Task: estimate the rev-vdW-DF2 result for trigonal ordered HgS₀.₅Se₀.₅ in P3m1 (+1% uniaxial strain along [0001]).
Answer: cell volume per atom 28.7 A^3/atom

Task: estimate the PBE result for orthorhombic InGaAlSb₃ in Imm2.
Answer: cell volume per atom 32.4 A^3/atom